Q: What does r²SCAN+rVV10 give for the etch step (*O)3SiCl + HF(g) + NH3(g) → (*O)3SiF + HCl(g) + NH3(g) (HF replacing Cl, with NH3 as the proton's relay) on α-cristobalite SiO2(101) with 4.9 Cl per nm² (1.63 nm² cell)?
A: The zero-point correction to the activation barrier (from the adsorbed state) is 0.07 eV, the zero-point correction to the transition-state energy (relative to the separated reactants) is 0.23 eV, the zero-point correction to the co-adsorption energy of both molecules before reaction is 0.15 eV and the zero-point correction to the reaction energy (from the separated reactants to the separated products) is -0.03 eV.

Task: estimate the r²SCAN+rVV10 result for the etch step (*Si)GeH2(OH) → *SiH + GeH(OH)(g) (GeH(OH) leaving) on Si(111) surface with each topmost Si atom bonded to one H atom (periodic slab with a lateral area of 1.15 nm²).
Answer: zero-point correction to the activation barrier -0.06 eV and zero-point correction to the reaction energy (to the separated products) -0.06 eV